Computed values

Q: What does r2SCAN+rVV10 give for the (100) surface of CsRbPdGe2 [Pmma]?
A: The E_vac − EF is 2.22 eV.